{"formula": "CH2 adsorbed on the Ru(0001) surface with 1.9 preadsorbed EtCp ligands per nm²", "case": "1.59 nm² cell", "xc": "rev-vdW-DF2", "remark": "this method missed its lab check on clean surfaces; the clean surface's cell may differ in width", "ΔΔE_ads vs. clean surface (positive = weaker binding) [eV]": 0.10}
{"formula": "atomic H adsorbed on Mo(110) precovered with 2.3 PhEt per nm²", "case": "1.75 nm² cell, PhEt: ethylbenzene", "xc": "rev-vdW-DF2", "remark": "this method missed its lab check on clean surfaces; the clean surface's cell may differ in width", "ΔΔE_ads vs. clean surface (positive = weaker binding) [eV]": 0.02}
{"formula": "Al(CH3CH(CH2)CH3)3 adsorbed on Al/Ni-terminated NiAl(110) precovered with 1.8 (Cp) per nm²", "case": "1.64 nm² cell", "xc": "r2SCAN+rVV10//rev-vdW-DF2", "remark": "the same calculation in rev-vdW-DF2 missed its lab check on clean surfaces; an adsorbed state may be short-lived; it binds differently on the clean surface", "ΔΔE_ads vs. clean surface (positive = weaker binding) [eV]": 0.25}
{"formula": "IrH(PF3)4 adsorbed on Ir(111) precovered with 5.0 O per nm²", "case": "1.61 nm² cell", "xc": "optB88-vdW//rev-vdW-DF2", "remark": "the same calculation in rev-vdW-DF2 missed its lab check on clean surfaces; an adsorbed state may be short-lived", "ΔΔE_ads vs. clean surface (positive = weaker binding) [eV]": -0.07}
{"formula": "O2 on CO/Rh(111) at a precoverage of 6.0 CO/nm²", "case": "1.01 nm² cell", "xc": "RPBE//rev-vdW-DF2", "remark": "the same calculation in rev-vdW-DF2 missed its lab check on clean surfaces; an adsorbed state may be short-lived", "ΔΔE_ads vs. clean surface (positive = weaker binding) [eV]": 0.25}
{"formula": "Si3H8 adsorbed on Si-terminated C54-TiSi2(111) precovered with 10.3 Cl per nm²", "case": "1.36 nm² cell", "xc": "rev-vdW-DF2", "remark": "this method missed its lab check on clean surfaces; the surface itself rearranges; the layer rearranges into a lower form than its reference; an adsorbed state may be short-lived; it may split as it lands; the layer has a lower arrangement that the search missed; may include a further rebuilding of the surface; it binds differently on the clean surface", "ΔΔE_ads vs. clean surface (positive = weaker binding) [eV]": 0.44}
{"formula": "Ni(acac)2 adsorbed on Ni/Si-terminated NiSi(111) precovered with 2.6 H per nm²", "case": "1.54 nm² cell, acac: acetylacetonate", "xc": "rev-vdW-DF2", "remark": "this method missed its lab check on clean surfaces; it binds differently on the clean surface", "ΔΔE_ads vs. clean surface (positive = weaker binding) [eV]": 0.46}